At the DD-PBE0 level, amorphous indium gallium zinc oxide (In:Ga:Zn = 3:2:1 in atomic ratio) with interstitial oxygen (at a site where it rests at charge 0 as a peroxide ion, with O bonded to In at 2.14 Å, In at 2.14 Å, and O bonded to Zn at 1.96 Å, In at 2.24 Å, Zn at 2.30 Å, Fermi level at the conduction band minimum, against ½O2) (remark: a learned potential made the glass; not checked against measurements, and a related check on crystals missed; one site in one model) shows a formation energy of the defect in the 0 charge state of 1.20 eV and a formation energy of the defect in the -2 charge state of -1.66 eV.